Calculated properties

* ScInAl [P-6m2], (11-20)-oriented surface, 9.3 Å thick film: LDA (remark: doubtful: it includes the strain energy of another functional's geometry) surface energy σ 1.1 J/m^2
* V6IrAl [Pm-3]: r2SCAN+SOC electronic density of states near the Fermi level (within about 0.4 eV) 0.879 states/eV per atom
* HfTiS2Se2, sheet: r2SCAN E_vac − E_CBM 5.5 eV
* ThPtIn [P-62m], (10-10)-oriented surface, 19.5 Å thick film: r2SCAN surface energy σ 1.5 J/m^2
* CaNiGa2 [Cmcm], (0 0 1)-oriented surface, 17.2 Å thick film: LDA workfunction 4.3 eV
* ScInO3 [R3], H substitutional on O (H_O) (site 2 of 2), 1 of 24 replaced: HSE06 computed maximum gap around the Fermi energy 3.145 eV, computed E_LUMO − E_HOMO 1.083 eV, total spin moment ms of the cell 1 μ_B, maximum spin magnetic moment on a single atom 0.177 μ_B
* SrMg5Zn2 [Immm], Cu substitutional on Mg (Cu_Mg) (10-fold site), 1 of 15 replaced: PET-OMat-S (machine-learned potential) substitution energy E_sub 0.2 eV
* Bi2SSeCl2 [Cm]: PET-OMAD-S+D3(BJ) (machine-learned potential) volume 27 Å3/atom